Calculations on the (1 1 0) surface of M-type gadolinium tantalate (4.8 Å film) with PBEsol yield an ionization potential of 5.15 eV.
Calculations on neutral interstitial yttrium in yttrium platinum silicide YPtSi (Pnma) (24-atom cell, from the pure elements) with SOGGA yield a defect formation energy of 4.97 eV.
With HSE06, we obtain for a neutral gold monovacancy in intermetallic BaMg2Au2 (I4/mmm) (25-atom cell, from the pure elements) (remark: doubtful: it includes the strain energy of another functional's geometry) a defect formation energy of 1.59 eV.
With PBEsol, we obtain for Ga substituting for Zn in Ba3Mg2Zn (P4/mmm) (1 in 4) a substitutional energy of -0.51 eV.
Calculations on intermetallic Sc3Ru2IrAl3 (P-62m) with rev-vdW-DF2 yield an electronic DOS in a window of about ±0.2 eV centered on the Fermi energy of 0.726 states/eV per atom.
With r²SCAN, we obtain for As3Ga3InP (R3m) a cell parameter a of 4.045 Å and a length of lattice vector c of 39.81 Å.
With HSE06, we obtain for the (010) surface of Cr2O3 (Immm) (7.7 Å film) (remark: not the ground state) a theoretical electronic band gap of 2.81 eV. Measurements on bulk Cr2O3 (R-3c) find a band gap of 3.4 eV.
With PBEsol, we obtain for aluminum-site zinc (site 1 of 4) in Al4AsGa4N7 (Cm) (1 in 8) an electronic DOS in a window of about ±0.4 eV centered on the Fermi energy of 0.018 states/eV per atom.
Calculations on neutral interstitial phosphorus in tantalum phosphide (I41md) (36-atom cell) with r²SCAN yield a largest atomic shift in the host crystal of 0.327 Å.
With r2SCAN+D3(BJ), we obtain for a neutral chlorine monovacancy in Cl6Li2Te (P-31m) (27-atom cell) an avg. 1NN radial relaxation around the defect (+ outward, − inward) of 0.105 Å and a largest atomic shift in the host crystal of 0.266 Å.
Calculations on a neutral Ba interstitial in Ba2TiNbO6 (Fm-3m) (30-atom cell, from the pure elements) with PBEsol yield a defect formation energy of 9.95 eV.
Calculations on indium-site lead (site 3 of 4) in intermetallic LaY2In9 (P4/mmm) (1 in 18) with optPBE-vdW (remark: doubtful: it includes the strain energy of another functional's geometry) yield a substitutional energy of 0.20 eV.